## Cu2GaAlTe4 (space group I-4)
AMSET without the carriers' screening of phonons (r2SCAN's bands fitted to HSE06's, with spin-orbit coupling) results
POP share of the total hole scattering rate at 600 K (pure crystal): 91 %
best-to-worst-axis S²σ ratio at 600 K from AMSET, at the hole concentration that maximises the best-axis S²σ: 1.0
(S²σ)_max for hole doping along the highest-PF axis (AMSET, T = 600 K): 26.8 μW/(cm K²)
AMSET-predicted p-type electrical conductivity at a carrier density of 10¹⁹ cm⁻³ and T = 600 K: 101 S/cm
hole drift mobility μ computed using AMSET at a carrier density of 10¹⁹ cm⁻³ and 600 K: 63 cm2/V·s

## MgGa2Te4 (space group I-4)
AMSET without the carriers' screening of phonons (r2SCAN's bands fitted to HSE06's, with spin-orbit coupling) results
POP share of the total hole scattering rate at 600 K (pure crystal): 92 %
best-to-worst-axis S²σ ratio at 600 K from AMSET, at the hole concentration that maximises the best-axis S²σ: 1.0
(S²σ)_max for hole doping along the highest-PF axis (AMSET, T = 600 K): 14.2 μW/(cm K²)
AMSET-predicted p-type electrical conductivity at a carrier density of 10¹⁹ cm⁻³ and T = 600 K: 30 S/cm
hole drift mobility μ computed using AMSET at a carrier density of 10¹⁹ cm⁻³ and 600 K: 19 cm2/V·s

## Cd4TeSe3 (space group P-43m)
AMSET without the carriers' screening of phonons (r2SCAN's bands fitted to HSE06's, with spin-orbit coupling) results
POP share of the total hole scattering rate at 600 K (pure crystal): 93 %
best-to-worst-axis S²σ ratio at 600 K from AMSET, at the hole concentration that maximises the best-axis S²σ: 1.0
(S²σ)_max for hole doping along the highest-PF axis (AMSET, T = 600 K): 9.0 μW/(cm K²)
AMSET-predicted p-type electrical conductivity at a carrier density of 10¹⁹ cm⁻³ and T = 600 K: 20 S/cm
hole drift mobility μ computed using AMSET at a carrier density of 10¹⁹ cm⁻³ and 600 K: 12 cm2/V·s

## Ga4GeSb2Se (space group I-42m)
AMSET without the carriers' screening of phonons (r2SCAN's bands fitted to HSE06's, with spin-orbit coupling) results
POP share of the total hole scattering rate at 600 K (pure crystal): 86 %
best-to-worst-axis S²σ ratio at 600 K from AMSET, at the hole concentration that maximises the best-axis S²σ: 1.0
(S²σ)_max for hole doping along the highest-PF axis (AMSET, T = 600 K): 34.3 μW/(cm K²)
AMSET-predicted p-type electrical conductivity at a carrier density of 10¹⁹ cm⁻³ and T = 600 K: 152 S/cm
hole drift mobility μ computed using AMSET at a carrier density of 10¹⁹ cm⁻³ and 600 K: 95 cm2/V·s

## antiperovskite Sr3SbN (space group Pm-3m)
AMSET without the carriers' screening of phonons (r2SCAN's bands fitted to HSE06's, with spin-orbit coupling) results
POP share of the total hole scattering rate at 600 K (pure crystal): 99 %
best-to-worst-axis S²σ ratio at 600 K from AMSET, at the hole concentration that maximises the best-axis S²σ: 1.0
(S²σ)_max for hole doping along the highest-PF axis (AMSET, T = 600 K): 4.5 μW/(cm K²)
AMSET-predicted p-type electrical conductivity at a carrier density of 10¹⁹ cm⁻³ and T = 600 K: 35 S/cm
hole drift mobility μ computed using AMSET at a carrier density of 10¹⁹ cm⁻³ and 600 K: 22 cm2/V·s

## sulvanite Cu3NbSe4 (space group P-43m)
AMSET without the carriers' screening of phonons (r2SCAN's bands fitted to HSE06's, with spin-orbit coupling) results
POP share of the total hole scattering rate at 600 K (pure crystal): 89 %
best-to-worst-axis S²σ ratio at 600 K from AMSET, at the hole concentration that maximises the best-axis S²σ: 1.0
(S²σ)_max for hole doping along the highest-PF axis (AMSET, T = 600 K): 31.8 μW/(cm K²)
AMSET-predicted p-type electrical conductivity at a carrier density of 10¹⁹ cm⁻³ and T = 600 K: 80 S/cm
hole drift mobility μ computed using AMSET at a carrier density of 10¹⁹ cm⁻³ and 600 K: 50 cm2/V·s

## CuZn2GaTe4 (space group I-42m)
AMSET without the carriers' screening of phonons (r2SCAN's bands fitted to HSE06's, with spin-orbit coupling) results
POP share of the total hole scattering rate at 600 K (pure crystal): 93 %
best-to-worst-axis S²σ ratio at 600 K from AMSET, at the hole concentration that maximises the best-axis S²σ: 1.0
(S²σ)_max for hole doping along the highest-PF axis (AMSET, T = 600 K): 19.8 μW/(cm K²)
AMSET-predicted p-type electrical conductivity at a carrier density of 10¹⁹ cm⁻³ and T = 600 K: 74 S/cm
hole drift mobility μ computed using AMSET at a carrier density of 10¹⁹ cm⁻³ and 600 K: 46 cm2/V·s

## spinel CdSc2Se4
AMSET without the carriers' screening of phonons (r2SCAN's bands fitted to HSE06's, with spin-orbit coupling) results
POP share of the total hole scattering rate at 600 K (pure crystal): 96 %
best-to-worst-axis S²σ ratio at 600 K from AMSET, at the hole concentration that maximises the best-axis S²σ: 1.0
(S²σ)_max for hole doping along the highest-PF axis (AMSET, T = 600 K): 7.7 μW/(cm K²)
AMSET-predicted p-type electrical conductivity at a carrier density of 10¹⁹ cm⁻³ and T = 600 K: 19 S/cm
hole drift mobility μ computed using AMSET at a carrier density of 10¹⁹ cm⁻³ and 600 K: 12 cm2/V·s